Calculated properties

Task: estimate the GGA-PBE result for Ag substituting for Sn in a sheet of GeSnI4 (25% Ag).
Answer: height between the outermost atoms 3.712 Å, mean distance from the doped site to its 6 nearest neighbours 3.099 Å and change in area per atom -3.077 %

Q: What does GGA-PBEsol give for a neutral Te vacancy (6-fold site) in a sheet of Sb4S3SeTe2 (20-atom cell)?
A: The height between the outermost atoms is 6.938 Å, the mean outward shift of the defect site's first shell of neighbours is -0.224 Å and the largest shift of a host atom is 0.485 Å.

Task: estimate the GGA-PBEsol result for a neutral Hf vacancy in a sheet of Hf2SnS6 (27-atom cell).
Answer: height between the outermost atoms 3.548 Å, mean outward shift of the defect site's first shell of neighbours 0.332 Å and largest shift of a host atom 1.188 Å

Task: estimate the GGA-PBE result for a neutral Te vacancy (site 1 of 2) in a sheet of WTe2 (36-atom cell).
Answer: height between the outermost atoms 4.200 Å, mean outward shift of the defect site's first shell of neighbours 0.089 Å and largest shift of a host atom 0.119 Å

Q: What does GGA-PBE give for a (0001) surface slab of Rh2S3 (~8 Å thick) (remark: doubtful)?
A: The height between the outermost atoms is 6.593 Å.

Q: What does GGA-PBE give for a phosphorus atom occupying a tellurium lattice site (P_Te) in a sheet of ordered InTe0.5Se0.5 (11.1% P-doped)?
A: The height between the outermost atoms is 5.503 Å, the mean distance from the doped site to its 3 nearest neighbours is 2.524 Å and the change in area per atom is -0.093 %.

Q: What does r2SCAN+rVV10 give for a 2D slab of theophrastite (H2NiO2) (1 ML)?
A: The height between the outermost atoms is 3.948 Å and the lattice constant a is 3.091 Å.

Task: estimate the GGA-PBEsol result for a neutral Pt vacancy in a sheet of SnPtSe4 (under -2% of biaxial strain in its plane, 36-atom cell).
Answer: height between the outermost atoms 3.140 Å, mean outward shift of the defect site's first shell of neighbours 0.053 Å and largest shift of a host atom 0.340 Å

Task: estimate the GGA-PBEsol result for a neutral titanium vacancy (V_Ti) (next to 5 S and 1 Se) in a sheet of Ti3S5Se (supercell of 27 atoms).
Answer: height between the outermost atoms 3.261 Å, mean outward shift of the defect site's first shell of neighbours 0.279 Å and largest shift of a host atom 1.397 Å

Task: estimate the GGA-PBEsol result for a neutral antimony-on-tellurium antisite defect (Sb_Te) (next to 3 Bi and 3 Sb) in a sheet of BiSbTe3 (supercell of 20 atoms).
Answer: height between the outermost atoms 7.426 Å, mean outward shift of the defect site's first shell of neighbours -0.061 Å and largest shift of a host atom 0.167 Å

Q: What does GGA-PBEsol give for an antimony atom occupying a sulfur lattice site (Sb_S) in a sheet of Nb2CS2 (7.14% Sb-doped)?
A: The height between the outermost atoms is 6.167 Å, the mean distance from the doped site to its 3 nearest neighbours is 2.902 Å and the change in area per atom is -0.115 %.

Task: estimate the GGA-PBE result for Ge substituting for Al in a sheet of AlPN2 (12.5% Ge).
Answer: height between the outermost atoms 3.622 Å, mean distance from the doped site to its 3 nearest neighbours 1.895 Å and change in area per atom 1.098 %